DFT results

When Cd2SnGeP2Bi2 (C2) is calculated with PET-OMat-S (machine-learned potential), the lowest zone-centre optic mode frequency (negative when imaginary) is 33.96 1/cm.

We ran MACE-MPA-0 (machine-learned potential) on Ba2FePbO6 (P4/mmm) and found that its lowest zone-centre optic mode frequency (negative when imaginary) is -122.0 1/cm.

We ran PET-OMat-S (machine-learned potential) on MnNiSn4 (P4/mmm) (remark: not the ground state) and found that its lowest zone-centre optic mode frequency (negative when imaginary) is 25.76 1/cm.

When a sheet of GeSeTe (+0.5% biaxial strain in its plane) is calculated with DFT (r2SCAN), the lowest zone-centre optic mode frequency (negative when imaginary) is 62.93 1/cm.

When C9H7As3 (P-1) (at 1 GPa) is calculated with r²SCAN+D3(BJ), the lowest zone-centre optic mode frequency (negative when imaginary) is 30.36 1/cm.

We ran PET-MAD-S 1.6+D3(BJ) (machine-learned potential) on C10H4Br4N2 (Cc) (at 6 GPa) and found that its lowest zone-centre optic mode frequency (negative when imaginary) is 57.14 1/cm.

When CdMg4S2Se3 (Imm2) is calculated with PET-OMAD-S (machine-learned potential), the lowest zone-centre optic mode frequency (negative when imaginary) is 39.48 1/cm.

When PtCuGaIn (F-43m) is calculated with hybrid DFT (HSE06), the lowest zone-centre optic mode frequency (negative when imaginary) is 76.40 1/cm.

When YIn3AlN5 (R3m) is calculated with SevenNet-0 (machine-learned potential), the lowest zone-centre optic mode frequency (negative when imaginary) is 45.29 1/cm.

When C9H7N3OSe (P-1) is calculated with rVV10, the lowest zone-centre optic mode frequency (negative when imaginary) is 50.44 1/cm.

We ran DFT (r2SCAN) on NaBaCdBi (P4/nmm) and found that its lowest zone-centre optic mode frequency (negative when imaginary) is 21.23 1/cm.

When TiNi6Si (P4/mmm) is calculated with DFT (PBEsol), the lowest zone-centre optic mode frequency (negative when imaginary) is 153.8 1/cm.

When C2H9N11O8 (C2/c) (at 1 GPa) is calculated with r²SCAN+D3(BJ), the lowest zone-centre optic mode frequency (negative when imaginary) is 42.94 1/cm.

When HfVO4 (P-421m) is calculated with PET-OMat-S (machine-learned potential), the lowest zone-centre optic mode frequency (negative when imaginary) is 99.47 1/cm.

When Cs4CrSnBr12 (R-3m) is calculated with MACE-MPA-0 (machine-learned potential), the lowest zone-centre optic mode frequency (negative when imaginary) is 20.81 1/cm.

We ran PET-MAD-S 1.6 (machine-learned potential) on TaNbAs2 (P3m1) and found that its lowest zone-centre optic mode frequency (negative when imaginary) is -42.41 1/cm.

When a sheet of C3NH5Br is calculated with hybrid DFT (HSE06), the lowest zone-centre optic mode frequency (negative when imaginary) is 20.14 1/cm.

When Mg3Mn3Se2Te4 (P3m1) is calculated with DFT (PBEsol), the lowest zone-centre optic mode frequency (negative when imaginary) is 24.90 1/cm.

When C15 ZrCr2 (Fd-3m) is calculated with DFT (PBEsol), the lowest zone-centre optic mode frequency (negative when imaginary) is 188.5 1/cm.

When WMn2GaB4 (Pmmm) is calculated with DFT (PBEsol), the lowest zone-centre optic mode frequency (negative when imaginary) is 95.45 1/cm.

When Ba2PBr (R-3m) is calculated with DFT (PBEsol), the lowest zone-centre optic mode frequency (negative when imaginary) is 66.97 1/cm.

When Rb4TaNb3N8 (P-4) is calculated with SevenNet-l3i5 (machine-learned potential), the lowest zone-centre optic mode frequency (negative when imaginary) is -35.09 1/cm.

We ran PET-MAD-S 1.6 (machine-learned potential) on CuGa2PSe2 (I-4m2) and found that its lowest zone-centre optic mode frequency (negative when imaginary) is 63.77 1/cm.

When Cu3Mo13 (Amm2) is calculated with EAM (force field), the lowest zone-centre optic mode frequency (negative when imaginary) is 117.8 1/cm.

When Pd4Ni4Si3Ge (I4mm) is calculated with DFT (r2SCAN), the lowest zone-centre optic mode frequency (negative when imaginary) is 90.85 1/cm.

When Na2Nb2Se3S (P3m1) is calculated with DFT (PBEsol), the lowest zone-centre optic mode frequency (negative when imaginary) is 42.32 1/cm.

When Ag2CuSn2 (I4/mmm) is calculated with hybrid DFT (HSE06), the lowest zone-centre optic mode frequency (negative when imaginary) is 28.66 1/cm.

When C10CdMn2O10 (P-1) is calculated with r²SCAN+rVV10, the lowest zone-centre optic mode frequency (negative when imaginary) is 52.90 1/cm.

We ran PET-OMat-S (machine-learned potential) on Mn3Co4Pd (P-4m2) and found that its lowest zone-centre optic mode frequency (negative when imaginary) is 114.4 1/cm.

We ran DFT-LDA on GaAl3P3Sb (R3m) and found that its lowest zone-centre optic mode frequency (negative when imaginary) is 89.00 1/cm.

When C5H9NO3S (P1) is calculated with rVV10, the lowest zone-centre optic mode frequency (negative when imaginary) is 72.03 1/cm.

When Nb8CuNi3Pt12 (R-3m) is calculated with PET-OMat-S (machine-learned potential), the lowest zone-centre optic mode frequency (negative when imaginary) is -61.36 1/cm.